DFT results

Formula; Symmetry; System; Theory; Remark; Result
reaction of Sn(CH3)4 with Si2H6 to form Sn(SiH3)(CH3)3 and SiH3CH3 in the gas phase; -; -; ωB97X-D3(BJ); -; "entropy change from separated reactants to the transition state on the singlet potential energy surface at 298 K and 1 bar -181.9 J/(mol K); vibrational zero-point component of Δ‡H on the singlet PES referenced to the separated reactants 9.8 kJ/mol"
amorphous gallium-zinc oxide (1:1 Ga:Zn); -; O atom (bonded to 1 Ga and 3 Zn at 1.83 to 2.31 Å), defect-free, melt-quenched sample 3; HSE06 on r²SCAN geometries; "such values missed their lab check; a learned potential made the glass"; oxygen-17 quadrupolar coupling C_Q -3.79 MHz
amorphous InGaZnO_x (In/Ga/Zn molar ratio 5/1/3); -; "In atom (bonded to 5 O; 2.07 Å from the defect) at an O vacancy with one H 3.7 Å away (charge +1; as H on metal; the missing O was bonded to 3 In and 1 Zn; the metals nearest to the vacant site are Zn at 1.6 Å, In at 2.1 Å, In at 2.6 Å, Zn at 3.0 Å and In at 3.0 Å)"; HSE06 on r²SCAN geometries; "such values missed their lab check, which had only other elements; a learned potential made the glass; the sign means little, as η is near 1"; quadrupole coupling constant C_Q of ¹¹⁵In -196 MHz
Mo(N(CH3)2)4 adsorbed on Mo(321) precovered with 10.8 NH per nm²; -; slab cell with a surface area of 1.67 nm²; r²SCAN+rVV10//rev-vdW-DF2; "the same calculation in rev-vdW-DF2 missed its lab check on clean surfaces; an adsorbed state may be short-lived; it binds differently on the clean surface"; ΔΔE_ads vs. clean surface (positive = weaker binding) 3.96 eV
transformation of HF plus Zn(OH)(SH)(H2O)2 into H2S plus ZnF(OH)(H2O)2 under aqueous conditions; -; un-ionized molecules at 1 M in pure water, without explicit solvation; r²SCAN-D4/SMD//B3LYP-D4; "checked against only a few measurements; the continuum hydrates HF too weakly"; ΔG_rxn at 25 °C -3.8 kJ/mol
m-zirconium(IV) oxide; -; Ge at the Zr position neighboring Y at the Zr position (Ge_Zr–Y_Zr), charge 0, spin 1/2, about C1 symmetry, nucleus: Zr with 7 O at 2.07 to 2.21 Å, 2.18 Å from the atom with the most spin; DD-PBE0 on HSE06 geometries; a lower, rearranged state exists; "⁹¹Zr quadrupole coupling constant C_Q -26.4 MHz; local spin population from Voronoi analysis -0.006 electrons"
NbSi2 (niobium disilicide); P6222; interstitial Al (Al_i); optB86b-vdW on r²SCAN geometries; "not checked against measurements; it pushes an atom of Si off its site"; E_sol(Al) vs. bulk Al 3.30 eV
aqueous oxidation of the Si-H bond of Si(SiH3)2F-H (a cluster model of silicon) by H2O2 with NH3; -; stepwise oxidation mechanism, with 3 additional explicit waters, etchant as a preformed complex at 1 M; LC-ωPBE-D3(BJ)/SMD//B3LYP-D4; this method missed its lab check; "maximum Gibbs energy rise from the reactants or any minimum to a later transition state at 25 °C 87.4 kJ/mol; log10(k_Eyring/s⁻¹) per bond at 25 °C with 1 mol/L pre-associated etchant -2.5"